{"formula": "InGaZnO4 (amorphous, low density, 5.53 g/cm³)", "case": "O atom (bonded to 2 In, 1 Ga and 1 Zn; 3.07 Å from the defect) at an O vacancy (charge 0; the missing O was bonded to 2 In and 2 Zn; nearest metals In at 1.6 Å, In at 1.9 Å, Zn at 2.4 Å, Zn at 3.1 Å and Ga at 3.6 Å)", "xc": "r2SCAN", "remark": "not checked against measurements; a learned potential made the glass; with the core hole its sign may differ", "initial-state oxygen 1s core-electron binding energy minus its mean value in the film without defects [eV]": 0.27, "initial-state O 1s core-level binding energy shift relative to the same atom in the defect-free structure [eV]": -0.13}
{"formula": "an O vacancy in amorphous In-Ga-Zn oxide (In:Ga:Zn = 4:1:1)", "case": "Fermi level at the conduction band minimum, against ½O2", "xc": "HSE06 (relaxed in HSE06)", "remark": "a learned potential made the glass; not checked against measurements", "sample-to-sample standard deviation of the lowest-energy-site formation energy, charge state +2 [eV]": 0.33, "sample-to-sample standard deviation of the lowest-energy-site formation energy, charge state 0 [eV]": 0.16}
{"formula": "Mo(110)-(2×1) with 0.5 ML of O in threefold hollow sites", "case": "C atom (bonded to 3 H and O) of intact adsorbed SiMe3(OMe), coverage = 0.89/nm2", "xc": "PBEsol ΔSCF on r²SCAN+rVV10 geometries", "remark": "its lab check passed, but had no case like this; at best metastable, as a reacted form is lower", "Fermi-referenced C 1s XPS binding energy calibrated to a single measured peak [eV]": 286.04}
{"formula": "surface reaction CH4(a) → CH3(a) + H(a) on Ru(0001) at a pre-existing CH3 coverage of 6.9 nm⁻²", "case": "slab area 1.02 × 10⁻¹⁴ cm² per cell", "xc": "harmonic transition-state theory on optB88-vdW//rev-vdW-DF2", "remark": "the same calculation in rev-vdW-DF2 missed its lab check on clean surfaces' barriers", "log10(kf/s⁻¹) at 200 °C": 2.4, "log10(kf/s⁻¹) at 300 °C": 3.7, "log10(kf/s⁻¹) at 400 °C": 4.7, "base-10 logarithm of the per-site reverse rate constant in s⁻¹ at 300 °C and unit coverages": 8.4, "log10 of the reactive sticking coefficient at 300 °C, neglecting site blocking by the layer": -6.9}